DFT results

[r2SCAN] Mg3Ag2Ga2 in Immm, No. 71: intraband plasma frequency = 6.29 eV, rms band velocity at the Fermi level = 10.2 ×10⁵ m/s, bulk resistivity × electron mean free path = 13.6 ×10⁻¹⁶ Ω m², minimum plasma energy ħω_p = 5.31 eV, Drude plasma energy (maximum over directions) = 7.20 eV, ρλ along the most favorable axis = 11.0 ×10⁻¹⁶ Ω m²
[r2SCAN] half-Heusler yttrium palladium bismuthide: shear modulus of elasticity = 42.1 GPa, Young modulus = 109 GPa, ν = 0.29, mass density = 8.98 g/cm^3, B = 86.5 GPa, universal elastic anisotropy (AU) = 0.01
[r2SCAN] TaCrSi in P-62m, No. 189: tantalum 5d density of states at the Fermi energy per eV per tantalum atom = 0.19, chromium 3d density of states at the Fermi energy per eV per chromium atom = 1.05, silicon 3p density of states at the Fermi energy per eV per silicon atom = 0.069
[r2SCAN] Na3Sr2TaS6 in C2/m, No. 12: ΔE(VB1–VB2) = 0.00 eV